Calculated properties

At the DD-RSH-CAM level, Au_Al in YAG (Y₃Al₅O₁₂) (on the 24d site with 4 O neighbours at a mean 1.77 Å) (remark: spin-orbit coupling matters here, and is left out; less sure for a partly filled d or f shell; the host's gap may be too wide) shows a donor level (+1/0) above Ev of 2.81 eV, a donor level (+1/0) below Ec of 5.27 eV, an acceptor level (0/-1) above Ev of 3.89 eV, an acceptor level (0/-1) below Ec of 4.19 eV, a double acceptor level (-1/-2) above Ev of 4.61 eV and a double acceptor level (-1/-2) below Ec of 3.47 eV.
At the r2SCAN+rVV10 level, an O atom (in C2CoNO3; bonded to N) of the adsorbed product of the step Co(CO)3(NO) → Co(CO)2(NO)* + CO on (1̄11)-oriented monoclinic HfO₂ after surface hydroxylation (2.3 × 10¹⁴ terminal and 2.3 × 10¹⁴ bridging OH groups/cm²) (coverage 0.76 per nm²) (remark: the product may have lower forms) shows a bonded O–N distance of 1.16 Å and a Δz above the uppermost heavy atom of the adsorbate-free surface of 1.8 Å.
At the PBEsol ΔSCF on r2SCAN+rVV10 geometries level, a V atom (in C9H22O4V; bonded to 4 O, and to O of the surface) of the adsorbed product of the step O-H* + VO(OiPr)3 → O-V(OH)(OiPr)3* on (101) face of alpha-cristobalite SiO₂ carrying 4.9 hydroxyls per square nanometre as single silanols (coverage 0.61 per nm²) (remark: not checked against measurements; the product may have lower forms; less sure for a transition metal in a compound) shows a core-level V 2p3/2 binding-energy shift (relative to V bonded to 4 O in gaseous VO(OiPr)3) of 0.80 eV.
At the rev-vdW-DF2 level, an ordered monolayer of the phosphonic acid C12H27O3P (R-PO(OH)2 → RPO3H* + H*, R = dodecyl, H* on a surface anion) on bare tetragonal SrTiO3(001), SrO-ended (4.95 molecules per nm², 3 per cell) (remark: this kind of calculation missed its lab check; such changes were mostly too negative) shows a Φ_coated − Φ_uncoated (step in E_vac at zero band bending) of 1.71 eV.